First-principles data

We ran a calculation of effective masses (r²SCAN on HSE06's structure, without spin-orbit coupling) on K₂LaBiTe₄ (P2/m) and found that its distance from the holes' edge to the other spin's is 0.00 eV.